Simulation summary

Task: estimate the DFT (PBEsol) result for Li2PbSnCl6 (space group R3, #146).
Answer: static dielectric constant ε_0 17.8

Q: What does DFT (PBEsol) give for K3TeO4Cl (space group P-43m, #215)?
A: The static dielectric constant ε_0 is 6.8.